Computed values

Boltzmann equation in PET-MAD, on a structure that the potential relaxed and DFT didn't, with As's mass set to 31 run on hexagonal Na2Be2AsP in P-6m2, temperature: 300, mass of: As, mass: 31.0 finished: share of the lattice thermal conductivity that is tunnelling between modes at 300 K by the Boltzmann equation in a learned potential, with one element's mass changed = 1 %, share of the heat-carrying phonons' scattering that is by four-phonon collisions at 300 K by the Boltzmann equation in a learned potential, with one element's mass changed = 19 %, free path beyond which half of the heat is carried at 300 K by the Boltzmann equation in a learned potential, with one element's mass changed = 18.0 nm
Boltzmann equation in PET-MAD, on a structure that the potential relaxed and DFT didn't, with Lu's mass set to 45 run on monoclinic LuScP2O8 in P2/c, temperature: 300, mass of: Lu, mass: 45.0 finished: share of the lattice thermal conductivity that is tunnelling between modes at 300 K by the Boltzmann equation in a learned potential, with one element's mass changed = 6 %, share of the heat-carrying phonons' scattering that is by four-phonon collisions at 300 K by the Boltzmann equation in a learned potential, with one element's mass changed = 5 %, free path beyond which half of the heat is carried at 300 K by the Boltzmann equation in a learned potential, with one element's mass changed = 28.1 nm
Boltzmann equation in PET-MAD, on a structure that the potential relaxed and DFT didn't, with K's mass set to 85.5 run on orthorhombic potassium metagallate in Pna21, temperature: 300, mass of: K, mass: 85.5 finished: share of the lattice thermal conductivity that is tunnelling between modes at 300 K by the Boltzmann equation in a learned potential, with one element's mass changed = 38 %, share of the heat-carrying phonons' scattering that is by four-phonon collisions at 300 K by the Boltzmann equation in a learned potential, with one element's mass changed = 15 %, free path beyond which half of the heat is carried at 300 K by the Boltzmann equation in a learned potential, with one element's mass changed = 2.0 nm